Simulation summary

SiH₂Cl₂ on Si-precovered (11.8 nm⁻²), Si-terminated TaSi₂(101̄2), slab area 1.53 × 10⁻¹⁴ cm² per cell / optB88-vdW//rev-vdW-DF2 (remark: the same calculation in rev-vdW-DF2 missed its lab check on clean surfaces) / adsorption energy E_ads (negative = bound) -0.57 eV
amorphous 4:1:1 indium-gallium-zinc oxide, 15 non-hydroxyl O atoms (those within 4 Å of the defect) at two interstitial H from a split H2 (charge 0; as one H on metal and a hydroxyl; the metals nearest to either H are In at 1.8 Å, In at 2.6 Å, In at 2.6 Å, In at 2.6 Å and In at 2.7 Å) / r2SCAN (remark: not checked against measurements; a learned potential made the glass) / mean initial-state O 1s core-level shift (CLS) in binding energy vs. the same atoms without the defect -0.10 eV
prereaction complex for gas-phase formation of Zr(PH₂)Cl₃ and HCl from ZrCl₄ and PH₃ by protonolysis, singlet spin state / r2SCAN-D4//ωB97X-D3(BJ) (remark: not checked against measurements) / enthalpy change from the free reactants at 298 K -37.6 kJ/mol
Mo(110) with no preadsorbed species, band of the symmetric Mo-C stretch of C bonded to three Mo, O and W (mixed with the skeletal bend at C bonded to three Mo, O and W; the higher in wavenumber of 2 such; one mode per cell) at the reacting site after the step W(CO)6 → W(CO)5* + CO*, computational cell 1.1 nm² in area / r2SCAN+rVV10 (remark: such values missed their lab check in r2SCAN+rVV10; the product may have lower forms) / harm. freq. 547 cm-1
HfO2 (P42/nmc), interstitial Au / DD-RSH-CAM (remark: this charge state isn't settled) / nearest-neighbour Au–O distance, charge state +4 1.95 Å / nearest-neighbour Au–O distance, charge state +3 1.94 Å / nearest-neighbour Au–O distance, charge state +1 2.27 Å / nearest-neighbour Au–O distance, charge state -1 2.50 Å / nearest-neighbour Au–O distance, charge state -3 2.47 Å
β-ZrF₄(100) bearing one additional ZrF₄ unit, ligand transfer F* + Si(CH3)3(NMe2) → NMe2* + SiF(CH3)3, which hands NMe2 to the added Zr atom (originally bonded to 6 F), periodic surface cell, 1.54 nm² in area / HSE06-D3(BJ)//r2SCAN+rVV10 (remark: r2SCAN+rVV10 missed its lab check on barriers; a lower path may exist) / intrinsic activation energy (relative to the adsorbed reactant) 1.15 eV / E_TS − E_separated reactants -0.17 eV / transition-state energy relative to the adsorbed products 0.99 eV / overall barrier including desorption (largest rise from any state to a later one) 1.15 eV
first transition state in the aqueous cleavage of the Si-N bond of Si(NH2)(OH)2-N(SiH3)2 (a cluster model of silicon nitride) by HO2⁻ (keeping its O-O bond), 3 further explicit waters, etchant at 1 mol/L, associative path; at this point: Si-O forms / B3LYP-D4/C-PCM / Si–N distance to the leaving group 1.768 Å / imaginary-mode frequency ν_i (magnitude) 146 cm-1 / d(Si–O) of the forming bond 2.442 Å / ∠(forming bond, bond to LG) 178 °
nickel (No. 225), freestanding 1.8 nm (111) film, 9-atomic-layer-thick film / PBEsol / highest atom-resolved magnetic moment 0.66 μ_B / algebraically smallest magnetic moment on any atom (largest moment defined as positive) 0.61 μ_B / signed sum of atomic magnetic moments in the 9-atom cell 5.75 μ_B
C-type yttrium oxide, substitutional F on the O site next to substitutional Zr on the Y site, defect charge -1, S = 1/2, Y position (6 × O, d_avg = 2.28 Å), ~C1 point symmetry / PBEsol on HSE06 geometries / total net spin on fluorine atoms 0.01 electrons / total net spin on oxygen atoms 0.37 electrons / total net spin on yttrium atoms 0.61 electrons / total net spin on zirconium atoms 0.01 electrons
periodic bulk crystal of PdCl₂ (Pnnm), etch reaction PdCl2(s) + Hhfac(g) → PdCl(hfac)(g) + HCl(g) / HSE06-D3(BJ)//r2SCAN+rVV10 (remark: only r2SCAN+rVV10 has a lab check's verdict) / overall reaction energy per removed atom 2.68 eV
amorphous gallium-zinc oxide (5:1 Ga:Zn), O atom (bonded to 2 Ga and 1 Zn; 3.73 Å from the defect) at interstitial H (charge +1; as a hydroxyl; nearest metals Ga at 2.4 Å, Zn at 2.6 Å, Ga at 2.6 Å, Zn at 3.1 Å and Ga at 3.1 Å) / HSE06 on r2SCAN geometries (remark: such values missed their lab check; a learned potential made the glass; includes a lasting rearrangement of the glass) / ¹⁷O C_Q 6.18 MHz
zinc-blende ZnS, F interstitial / DD-RSH-CAM (remark: a lower state may be missing; this method missed its lab check) / most positive thermodynamically stable charge state 1 e / lowest value of q among the stable charge states -1 e
elementary step SiH₃N(CH₃)₂* → SiH₂N(CH₃)₂* + H* on CoSi₂(111) (Si termination) with N,N'-diisopropylacetamidinate pre-adsorbed at 1.3 per nm², 1.49 nm² cell, iPr-amd: N,N'-diisopropylacetamidinate / r2SCAN+rVV10//rev-vdW-DF2 (remark: the same calculation in rev-vdW-DF2 missed its lab check on clean surfaces' barriers; the clean surface was searched harder than the layer; the clean surface's cell may differ in width; the clean surface's value is doubtful) / coverage-induced shift of the transition-state energy from its clean-surface value, both relative to the gas phase 0.81 eV
fluorinated wurtzite-phase ZnO(101̄0) carrying 11.9 F/nm², Cl atom (in BCl2; bonded to B; one of 2 alike) of reacted BCl3 (split into BCl2 (on O) and Cl (on Zn)), surface coverage 0.75 nm⁻² / r2SCAN+rVV10 (remark: the surface is metastable, as it has a lower form; other products may be lower) / Cl-B bond distance 1.75 Å / height above the topmost non-hydrogen atom of the adsorbate-free surface 0.7 Å
amorphous In-Ga oxide (In:Ga = 3:1), In atom (bonded to 5 O at 2.08 to 2.25 Å), defect-free, quenched sample 7 / r2SCAN (remark: such values missed their lab check, which had only other elements; a learned potential made the glass) / ¹¹⁵In nuclear quadrupole coupling constant (C_Q) 313 MHz / electric-field-gradient (EFG) asymmetry η 0.54
gas-phase ligand exchange Mo((CH3)3CN)2(N(CH3)2)2 + AlH3 → MoH((CH3)3CN)2(N(CH3)2) + AlH2(N(CH3)2) / transition-state theory with Eckart tunneling on PBE0-D3(BJ)//ωB97X-D3(BJ) (ωB97X-V for some structures) (remark: not checked against measurements; in ωB97M-V at 300 °C it's limited by collisions, so only an upper bound; overstated, as the saddle lies below the reactants; the pair may be trapped as a complex) / log10 rate constant (cm3 molecule-1 s-1, 100 °C, high-P limit) -9.4 / log10 rate constant (cm3 molecule-1 s-1, 200 °C, high-P limit) -9.3 / log10 rate constant (cm3 molecule-1 s-1, 300 °C, high-P limit) -9.3 / log10 rate constant (cm3 molecule-1 s-1, 400 °C, high-P limit) -9.3